{"compound": "hexagonal perovskite barium nickel trioxide", "method": "r2SCAN+rVV10", "rigidity modulus [GPa]": 33, "tensile modulus [GPa]": 90}